Simulation summary

orthorhombic Mg-Ga compound Mg$_{3}$Ga$_{2}$ (Immm, No. 71) was studied in r2SCAN, where its mean atomic volume equals 20.0 Å³/atom.
Within r2SCAN, hexagonal Ca-Zn-Pb compound CaZnPb (P6$_{3}$mc, No. 186) is found to have a mean atomic volume of 24.8 Å³/atom.